Simulation summary

Calculations on spinel CdCr₂O₄ with vdW-DF-cx yield a computed least direct gap of 1.43 eV.
Calculations on PrFe₄P₁₂ (space group Im-3) with hybrid DFT (HSE06) (remark: 4f moments left out) yield a spin moment of Fe of 0.11 μB.